With r2SCAN+U+rVV10, we obtain for VWCl6 (P2/m) a theoretical density of 3.93 g/cc and a formation energy with respect to competing phases of 6 meV/atom.